We ran harmonic transition-state theory on optB88-vdW//rev-vdW-DF2 on surface decomposition of Co(NO)* to Co* + NO* over Co(0001) (remark: the same calculation in rev-vdW-DF2 missed its lab check on barriers; a ligand is bound by another atom than usual) and found that its log10 of the forward rate constant in s⁻¹ (200 °C) is 10.8, its log10 of the forward rate constant in s⁻¹ (300 °C) is 11.2 and its log10 of the forward rate constant in s⁻¹ (400 °C) is 11.4.
When B on Si's site next to interstitial Si in diamond cubic Si [Fd-3m] (charge 0, spin 1/2, about Cs symmetry, nucleus: Si with 1 B at 1.98 Å and 3 Si at 2.36 to 2.53 Å, part of the defect, 1.98 Å from the atom with the most spin) is calculated with DFT-HSE06 (remark: this charge is never the stable one; the isotropic part lacks core polarization), the principal ²⁹Si hyperfine value (smallest in size) is -15.8 MHz, the principal ²⁹Si hyperfine value (middle in size) is -18.4 MHz and the principal ²⁹Si hyperfine value (largest in size) is -52.6 MHz.